DFT results

r2SCAN meta-GGA predicts that AgAu6Ge (P4/mmm) has an electric field gradient Vzz at Ag of 0.52 ×10²¹ V/m², a (Vxx − Vyy)/Vzz at the Ag site of 0.00, an electric field gradient Vzz at Ge of 1.47 ×10²¹ V/m², a (Vxx − Vyy)/Vzz at the Ge site of 0.00, a Ge quadrupolar coupling constant CQ (absolute value) of 6.96 MHz and a highest-frequency Ge NQR line of 1.16 MHz.

r2SCAN meta-GGA predicts that U2N3 (Ia-3) has an electric field gradient Vzz at N of -0.73 ×10²¹ V/m², a (Vxx − Vyy)/Vzz at the N site of 0.54, a N quadrupolar coupling constant CQ (absolute value) of 0.361 MHz and a highest-frequency N NQR line of 0.319 MHz.